Simulation summary

[PET-MAD-S 1.6 (machine-learned potential)] Ga5P3As2 (R3m), -0.75% biaxial strain in the (0001) plane: elastic strain energy = 1.310 meV/atom, average in-plane normal stress (+ tensile, − compressive) = -1.315 GPa
[r2SCAN+SOC] HfSn2 (P6222), +2.4% biaxial strain in the (0001) plane, other dimensions held (remark: doubtful): elastic strain energy = 17.97 meV/atom
[PET-MAD-S 1.6 (machine-learned potential)] MgBeZn2S4 (R3m), +1.2% uniaxial strain along [1-100]: elastic strain energy = 0.669 meV/atom, uniaxial stress (tension positive) = 0.992 GPa
[PET-OMat-S (machine-learned potential)] Fe₂BaS₄ (P6₃22), uniaxial ε_[112̄0] = +2%, ε⊥ = 0: elastic strain energy = 1.160 meV/atom, uniaxial stress (tension positive) = 0.774 GPa
[SevenNet-l3i5 (machine-learned potential)] ordered Zr₀.₅Ti₀.₅N (P4/mmm), under biaxial strain of +0.5% in the (110) plane: elastic strain energy = 0.996 meV/atom, average in-plane normal stress (+ tensile, − compressive) = 2.844 GPa
[PBEsol] anatase-type SnO₂, under biaxial strain of -1.2% in the (001) plane: elastic strain energy = 3.158 meV/atom, average in-plane normal stress (+ tensile, − compressive) = -2.870 GPa
[SevenNet-0 (machine-learned potential)] Mo₂W₃HfN₆ (C2/m), under biaxial strain of -2.4% in the (001) plane: elastic strain energy = 32.41 meV/atom, average in-plane normal stress (+ tensile, − compressive) = -22.06 GPa
[PBEsol] WSnNa₂O₆ (R3̄), under biaxial strain of -1.5% in the (0001) plane: elastic strain energy = 5.010 meV/atom, average in-plane normal stress (+ tensile, − compressive) = -4.374 GPa
[PET-OMat-S (machine-learned potential)] Ru₅Si₃ (Pbam), -1.2% uniaxial deformation along [001]: elastic strain energy = 1.631 meV/atom, uniaxial stress (tension positive) = -3.282 GPa
[PBEsol] Al₈ZrBa (C2/m), +2.4% uniaxial deformation along [010] (remark: doubtful): elastic strain energy = 2.547 meV/atom
[revPBE] CuInPI (I212121), +3% shear strain between [010] and [001]: elastic strain energy = 0.861 meV/atom, shearing stress = 0.329 GPa
[EAM (force field)] ReW₃ (Immm), uniaxial ε_[010] = +1.6%, ε⊥ = 0: elastic strain energy = 6.381 meV/atom, uniaxial stress (tension positive) = 8.214 GPa
[PBEsol] Fe₅Y (P6/mmm), under biaxial strain of -3% in the (0001) plane (remark: doubtful): elastic strain energy = 23.27 meV/atom
[SCAN] Hf2ZrNbO8 (Pmm2), +2.4% biaxial strain in the (010) plane: elastic strain energy = 10.40 meV/atom, average in-plane normal stress (+ tensile, − compressive) = 6.195 GPa
[PBEsol] ordered Mg₀.₇₅Zn₀.₂₅S (Pm3̄m), under biaxial strain of -0.75% in the (001) plane: elastic strain energy = 1.233 meV/atom, average in-plane normal stress (+ tensile, − compressive) = -1.321 GPa
[EAM (force field)] AuAl₂ (I4/mcm), +2.25% equibiaxial strain in (110), other strain components zero: elastic strain energy = 10.75 meV/atom, average in-plane normal stress (+ tensile, − compressive) = 3.947 GPa